Simulation summary

r²SCAN gives KNa2Bi (#225) a shear modulus of 13 GPa and a Young's modulus of 32 GPa.
As measured, KTaO3 (Pm-3m) has a shear modulus of 124 GPa and a Young's modulus of 316 GPa. r²SCAN predicts that KTaO3 (Pm-3m) has a shear modulus of 135 GPa and a Young's modulus of 334 GPa.
r2SCAN+D4 predicts that Nd2Te5 (Cmcm) has a shear modulus of 24 GPa and a Young's modulus of 62 GPa.
r²SCAN predicts that CaLa2Sb2 (P4/mbm) has a shear modulus of 34 GPa and a Young's modulus of 84 GPa.
LDA gives Zn3BeSe4 (#121) a shear modulus of 36 GPa and a Young's modulus of 93 GPa.
r²SCAN predicts that Sc3Ge4 (Cmcm) has a shear modulus of 58 GPa and a Young's modulus of 144 GPa.
r²SCAN predicts that K4Au7Ge2 (R-3m) has a shear modulus of 13 GPa and a Young's modulus of 36 GPa.
r2SCAN+rVV10 gives La4GaI5 (#12) a shear modulus of 14 GPa and a Young's modulus of 34 GPa.
r2SCAN+rVV10 gives Mg8Pd (#139) a shear modulus of 24 GPa and a Young's modulus of 62 GPa.
r2SCAN+rVV10 gives TaCuGe2 (#129) a shear modulus of 85 GPa and a Young's modulus of 218 GPa.
r2SCAN+rVV10 gives PaGe3 (Pm-3m) a shear modulus of 64 GPa and a Young's modulus of 162 GPa.
r²SCAN predicts that δ-Pd2Al3 (P-3m1) has a shear modulus of 74 GPa and a Young's modulus of 189 GPa.
r2SCAN+rVV10 predicts that Ga2TeSe2 (#9) has a shear modulus of 24 GPa and a Young's modulus of 59 GPa.
r²SCAN gives Hf3Nb2Al3 (P63/mcm) a shear modulus of 68 GPa and a Young's modulus of 174 GPa.
r²SCAN gives Ti2CSb (P63/mmc) a shear modulus of 51 GPa and a Young's modulus of 137 GPa.
r²SCAN gives Hf2ZrN4 (#122) a shear modulus of 115 GPa and a Young's modulus of 291 GPa.
r²SCAN gives Y3Si4 (#63) a shear modulus of 58 GPa and a Young's modulus of 141 GPa.
r²SCAN predicts that Th5Pb3 (#193) has a shear modulus of 33 GPa and a Young's modulus of 86 GPa.
r²SCAN gives Pt2AgIn (P4/mmm) a shear modulus of 58 GPa and a Young's modulus of 156 GPa.
r²SCAN gives pyrite-type GeN2 a shear modulus of 250 GPa and a Young's modulus of 574 GPa.
r²SCAN predicts that PdTlAs (P4/nmm) has a shear modulus of 10 GPa and a Young's modulus of 27 GPa.
r²SCAN gives Fe2CoAl (#71) a shear modulus of 94 GPa and a Young's modulus of 235 GPa.
r2SCAN+rVV10 gives Pb2O(CO3) (P212121) a shear modulus of 20 GPa and a Young's modulus of 49 GPa.
r²SCAN predicts that ZrTaP (#62) has a shear modulus of 110 GPa and a Young's modulus of 276 GPa.